Computed values

Q: What does DFT-LDA give for a (001) film of In2IrSr (~8 Å thick, outermost In replaced by Al)?
A: The electronic density of states near the Fermi level (within about 0.2 eV) is 0.492 states/eV per atom.

Task: estimate the DFT (r2SCAN) result for the (110) surface of Mg3ScNi4 (space group P4/mmm) (6.5 Å film).
Answer: electronic density of states near the Fermi level (within about 0.2 eV) 0.560 states/eV per atom

Q: What does DFT (r2SCAN) give for the (10-10) facet of AlHf6As2 (space group P-62m) (slab thickness = 6.3 Å)?
A: The electronic density of states near the Fermi level (within about 0.2 eV) is 1.047 states/eV per atom.

Task: estimate the DFT (PBEsol) result for the (10-10) facet of Sn5Mg (space group P-62m) (slab thickness = 4.9 Å) (remark: doubtful).
Answer: electronic density of states near the Fermi level (within about 0.2 eV) 0.760 states/eV per atom

Task: estimate the HISS result for the (110) facet of Rh2IrTi3 (space group P4/mmm) (slab thickness = 8.2 Å).
Answer: electronic density of states near the Fermi level (within about 0.2 eV) 0.431 states/eV per atom

Task: estimate the HSEsol result for a (0001) film of Ga2Mn2Si (around 10 Å in thickness, indices relative to the ordered structure's axes).
Answer: electronic density of states near the Fermi level (within about 0.2 eV) 0.478 states/eV per atom, spin polarization ratio near the Fermi energy 7.64 % and largest on-site spin moment 3.576 μ_B

Task: estimate the r2SCAN+SOC result for the (001) surface of TaV5W6 (space group Immm) (19.6 Å film).
Answer: electronic density of states near the Fermi level (within about 0.2 eV) 0.849 states/eV per atom

Task: estimate the hybrid DFT (HSE06) result for the (010) facet of Cu2Mg5Ca (space group Immm) (slab thickness = 12.3 Å) (remark: doubtful).
Answer: electronic density of states near the Fermi level (within about 0.2 eV) 0.527 states/eV per atom

Q: What does DFT-LDA give for the (001) surface of VP4 (space group C2/m) (14.6 Å film)?
A: The electronic density of states near the Fermi level (within about 0.2 eV) is 0.350 states/eV per atom.

Q: What does DFT (r2SCAN) give for the (110) surface of Y2TeSe (space group P4mm) (14.5 Å film)?
A: The electronic density of states near the Fermi level (within about 0.2 eV) is 0.479 states/eV per atom.

Q: What does DFT (PBEsol) give for the (11-20) facet of AgBaSi (space group P63/mmc) (slab thickness = 8.7 Å)?
A: The electronic density of states near the Fermi level (within about 0.2 eV) is 0.960 states/eV per atom.

Task: estimate the hybrid DFT (HSE06) result for the (010) facet of Cu3Ba2O5 (space group Immm) (slab thickness = 5.9 Å).
Answer: electronic density of states near the Fermi level (within about 0.2 eV) 0.266 states/eV per atom